## titanium disilicide in C2/c, No. 15, germanium dopant on a silicon site (12-fold site), 1-in-20 replacement
DFT (PBEsol) results
energy of substitution: 0.31 eV

## In4AlSb5 in Cm, No. 8
r2SCAN meta-GGA results
calculated width of the largest electronic gap close to E_F: 0.398 eV
calculated highest occupied to lowest unoccupied eigenvalue gap: 0.398 eV

## (001) MoCoSi surface in Pnma, No. 62, 10.4 Å thick
DFT (PBE) results
density of states within about 0.2 eV of the Fermi energy: 0.931 states/eV per atom

## TaNbBr5Cl3 in P1
PBE+D3(BJ) results
average distance from Ta to its 6 nearest neighbors: 2.493 Å